DFT results

Task: estimate the HSE result for BaCoF$_{6}$ (11$\bar{2}$0) (R$\bar{3}$m, No. 166) (7.3 Å film).
Answer: ionization energy 10.44 eV

Q: What does PBEsol+D3(BJ) give for a two-dimensional crystal of Ga$_{2}$Te$_{5}$ (C2/m, No. 12) (1 layer)?
A: The ionization energy is 4.79 eV.

Measurements on SiO2 (amorphous) find an ionisation energy of 9.4 eV.
Q: What does r²SCAN give for α-cristobalite SiO$_{2}$ (001) (5.3 Å film)?
A: The ionization energy is 8.24 eV.

Q: What does rev-vdW-DF2 give for the (110) surface of Sr3In2As4 (C2/m) (12.1 Å film)?
A: The ionization energy is 3.76 eV.

Q: What does HSE06+D3(BJ) give for a two-dimensional crystal of MoReS$_{4}$ (Cm, No. 8) (2 layers) (remark: doubtful)?
A: The ionization energy is 5.16 eV.

Task: estimate the HSE result for the (010) surface of CdHgS2 (Pmc21) (14.3 Å film).
Answer: ionization energy 6.39 eV

Q: What does GGA-PBEsol give for the (100) surface of Cs2CdGeTe4 (I-42m) (9.0 Å film)?
A: The ionization energy is 5.10 eV.

Q: What does r²SCAN give for the (010) surface of Cd2Hg2STe3 (Cm) (11.2 Å film)?
A: The ionization energy is 5.43 eV.

Q: What does DFT-LDA give for Mg$_{2}$CdS$_{2}$Se (100) (Cmc2$_{1}$, No. 36) (6.2 Å film)?
A: The ionization energy is 6.11 eV.

Q: What does GGA-PBEsol give for a sheet of GaSe?
A: The ionization energy is 5.87 eV.

Task: estimate the DFT-LDA result for the (100) surface of Al5P3Sb2 (Imm2) (8.1 Å film).
Answer: ionization energy 5.54 eV

Task: estimate the vdW-DF-cx result for the (110) surface of KHgTlTe (F-43m) (5.7 Å film) (remark: doubtful: the cells may differ in a second way, such as a distortion that only some of them made, so their differences needn't come from the stated change).
Answer: ionization energy 3.19 eV

Task: estimate the GGA-PBEsol result for Sr$_{4}$PbS$_{5}$ (110) (I4/m, No. 87) (13.3 Å film).
Answer: ionization energy 4.00 eV

Q: What does HSE give for FrNbF$_{6}$ (11$\bar{2}$0) (R$\bar{3}$, No. 148) (8.1 Å film)?
A: The ionization energy is 11.14 eV.

Q: What does r²SCAN give for CoPTe (010) (P2$_{1}$/c, No. 14) (11.5 Å film)?
A: The ionization energy is 4.91 eV.

Task: estimate the BEEF-vdW result for PbSbO$_{2}$I (100) (Cmcm, No. 63) (11.5 Å film).
Answer: ionization energy 6.34 eV